Computed values

Q: What does GGA-PBEsol give for Hg2BrI [I4mm] (+1% biaxial strain in the (110) plane)?
A: The harmonic average of the effective mass of holes over crystal directions is 0.628 m_0, the E(ε) − E(0) is 1.339 meV per atom and the avg. in-plane stress (+ = tension) is 0.664 GPa.

Task: estimate the SevenNet-0 (machine-learned potential) result for ordered CoGe₀.₂₅Si₀.₇₅ [R3, no. 146] (+1.5% biaxial strain in the (0001) plane).
Answer: E(ε) − E(0) 4.786 meV per atom and avg. in-plane stress (+ = tension) 4.478 GPa

Task: estimate the GGA-PBEsol result for ordered In₀.₇₅Al₀.₂₅N [Cm, no. 8].
Answer: mass density 6.314 g/cm³, average nearest-neighbor distance 2.019 Å, lattice constant a 12.56 Å, lattice constant b 3.413 Å, lattice parameter c 5.930 Å and angle β between the conventional lattice vectors a and c 117.9 degrees

Q: What does PET-MAD-S 1.6+D3(BJ) (machine-learned potential) give for ordered Cd₀.₂₅Zn₀.₇₅S [P3m1, no. 156]?
A: The shear modulus (VRH average) is 25.94 GPa, the polycrystalline Young's modulus (Hill) is 69.52 GPa, the c11 is 107.2 GPa, the c12 is 55.28 GPa, the c13 is 47.66 GPa and the c33 is 139.6 GPa.